DFT results

Q: What does DFT (r2SCAN) give for Mg4Pt2InGe [P-6m2]?
A: The absorptive part of the interband relative permittivity at 3 eV is 11 and the absorptive part of the interband relative permittivity at 5 eV is 6.8.

Task: estimate the r2SCAN+U result for Sr2FeTiO6 [P4/mmm].
Answer: logarithmic derivative of the magnetic moment with respect to volume 0.33 and modulus of hydrostatic compression 175 GPa

Q: What does DFT (r2SCAN) give for intermetallic Cu3Ga [I4/mmm]?
A: The elastic constant C11 is 171 GPa, the elastic constant C12 is 133 GPa, the elastic constant C13 is 142 GPa, the elastic constant C33 is 165 GPa, the elastic constant C44 is 79.3 GPa and the elastic constant C66 is 82.3 GPa.

Task: estimate the DFT (r2SCAN) result for rubidium lithium rhodium fluoride (Rb2LiRh3F12) [R-3m].
Answer: mean Bader atomic volume of rubidium 29.4 Å³, mean Bader atomic volume of lithium 2.9 Å³, mean Bader atomic volume of rhodium 12.1 Å³ and mean Bader atomic volume of fluorine 14.2 Å³

Q: What does r2SCAN+rVV10 give for francium gadolinium mercury selenide (FrGdHgSe3) [Cmcm]?
A: The magnetic moment is 0.00 μB per atom.

Task: estimate the DFT (r2SCAN) result for lithium silver rhodium bromide (Li2AgRhBr6) [R3].
Answer: energy above the convex hull 40 meV atom⁻¹, cohesive energy 2.93 eV per atom and theoretical density 4.89 g cm⁻³

Task: estimate the DFT (r2SCAN) result for titanium rhodium silicide (Ti3Rh4Si) [Pmma].
Answer: mean Bader atomic volume of titanium 9.3 Å³, mean Bader atomic volume of rhodium 18.1 Å³ and mean Bader atomic volume of silicon 13.3 Å³

Q: What does r2SCAN+U give for KZn2NpCl8 [R-3]?
A: The magnitude of C_Q(Zn) is 14.5 MHz and the highest nuclear quadrupole resonance frequency of zinc is 4.35 MHz.